crystal & space group & method & rigidity modulus [GPa] & tensile modulus [GPa] \\
\hline
Be$_{2}$BPN$_{4}$ & I-4, #82 & r²SCAN & 240 & 558 \\
CsCu7Sn8 & P-3m1 & r²SCAN+rVV10 & 25 & 66 \\
Mg3SnN & Pm-3m & r²SCAN & 34 & 89 \\
Zr$_{4}$MnBi$_{2}$ & I4/mcm, #140 & r²SCAN & 48 & 118 \\
Pr$_{2}$PtS$_{5}$ & Pbam, #55 & r²SCAN & 46 & 116 \\
Sr2Al2Ge3 & C2/m & r²SCAN & 33 & 81 \\
V$_{2}$Mo$_{4}$N$_{7}$ & P6$_{3}$/mcm, #193 & r²SCAN & 223 & 543 \\
CaGe$_{2}$O$_{5}$ & C2/c, #15 & r²SCAN & 53 & 137 \\
As$_{2}$Se$_{2}$S & C2/m, #12 & r²SCAN+D4 & 18 & 44 \\
ZnRh$_{2}$Se$_{4}$ & Fd-3m, #227 & r²SCAN & 39 & 104 \\
GeSi$_{3}$H$_{2}$Br$_{2}$ & Pm, #6 & r²SCAN+rVV10 & 17 & 43 \\
Ag$_{5}$CuV$_{2}$O$_{8}$ & P1, #1 & r²SCAN & 17 & 46 \\
Ni4Ga3Ge & Im-3m & r²SCAN & 43 & 119 \\
Ti$_{2}$CuHg & P4mm, #99 & r²SCAN & 53 & 139 \\
KBaScPoO6 & F-43m & r²SCAN & 88 & 216 \\
Zn$_{5}$InGaO$_{8}$ & P2$_{1}$/m, #11 & r²SCAN & 49 & 132 \\
Cu$_{2}$HgTeI$_{2}$ & P3$_{1}$, #144 & r²SCAN+rVV10 & 12 & 33 \\
Y$_{2}$Ti(AsF$_{6}$)$_{4}$F$_{6}$ & P-1, #2 & r²SCAN & 11 & 27 \\
Sr7Sn10As12 & P-1 & r²SCAN+rVV10 & 33 & 80 \\
ScZrRh$_{2}$SbTe & P-4m2, #115 & r²SCAN+rVV10 & 61 & 160 \\
Ni6Ge3Sb & Amm2 & r²SCAN & 65 & 171 \\
Ti$_{4}$N$_{5}$ & P-4m2, #115 & r²SCAN & 71 & 178 \\
NiP & Cmc2$_{1}$, #36 & r²SCAN & 83 & 215 \\
Cs12HfSiTe2F16 & P-3m1 & r²SCAN+rVV10 & 13 & 33 \\